| formula | symmetry | functional | unit-cell parameter a [angstrom] | length of lattice vector b [angstrom] | c lattice constant [angstrom] | calculated density [g/cc] | nearest-neighbor distance averaged over all atoms [angstrom] | average distance from Tl to its 10 nearest neighbors [angstrom] |
|---|---|---|---|---|---|---|---|---|
| TlGaSeTe | Fmmm | DFT-PBEsol | 6.605 | 11.40 | 11.73 | 7.224 | 2.711 | 3.433 |